Calculated properties

r2SCAN+U gives monoclinic Li<sub>4</sub>FeSbO<sub>6</sub> (C2) a volume of 9.3 Å³/atom.
r2SCAN+rVV10 gives Ho4Sb3Te (Pm-3m) a volume of 28.7 Å³/atom.